LaFeO₃ (lanthanum ferrite) in No. 62, sulfur substituting for oxygen (S_O) (5-fold site), 1 in 24 by MGGAC -> D(E) averaged from about 0.4 eV below to about 0.4 eV above E_F 0.118 states/eV per atom, spin polarisation of the electronic states near the Fermi level -86.52 %, largest on-site spin moment 4.069 μB
ordered CdS₀.₇₅Se₀.₂₅ in No. 115 by evGW0@r2SCAN -> calculated largest gap near E_F 1.683 eV, calculated E_LUMO − E_HOMO 1.683 eV
Hf-Nb-Au compound HfNbAu in No. 129, (100)-oriented surface, 5.1 Å film by PBEsol+DMFT -> long-time d-shell moment in the paramagnet (maximum over sites) 0.171 μB, largest unscreened (instantaneous) d-shell local moment 1.801 μB, quasiparticle mass enhancement factor m*/m_b 1.062
KNa₂YCl₆ (potassium sodium yttrium chloride) in No. 148 by DFT-PBEsol -> V/N 29 Å3/atom
Ta₆C₅ (tantalum carbide) in No. 12 by DFT-PBEsol -> V/N 12 Å3/atom
Ca-Rh-Sn compound Ca₃RhSn₃ in No. 12 by rVV10 -> D(E) averaged from about 0.4 eV below to about 0.4 eV above E_F 0.474 states/eV per atom
LaSeO3F in P21/m, (010) surface, 11.1 Å film by DFT-HSE06 (remark: doubtful: the cells may differ in a second way, such as a distortion that only some of them made, so their differences needn't come from the stated change) -> calculated band-gap energy 5.5 eV
ordered YIr₂Ge₀.₅Si₁.₅ in No. 115, neutral iridium vacancy (V_Ir) (site 2 of 3), 30-atom cell by DFT-PBEsol -> D(E) averaged from about 0.4 eV below to about 0.4 eV above E_F 0.493 states/eV per atom
ZrTaCoSi₂ (zirconium tantalum cobalt silicide) in No. 119, (100)-oriented surface, 7.5 Å film by DFT-HSE06 -> calculated band-gap energy 0.0 eV
CuB2SnO6 in P-1, neutral O vacancy (site 2 of 3), 30-atom cell by r2SCAN+rVV10 -> net spin magnetization integrated over the cell 1 μB, largest on-site spin moment 0.503 μB
Ti-Ta-Zn compound Ti₂TaZn₆ in No. 191, (101̄0)-oriented surface, 18.9 Å film by optPBE-vdW (remark: doubtful: it includes the strain energy of another functional's geometry) -> E_surf 1.5 J/m2
ordered PbS₀.₅Se₀.₅ in No. 129 by DFT-PBEsol -> V/N 27 Å3/atom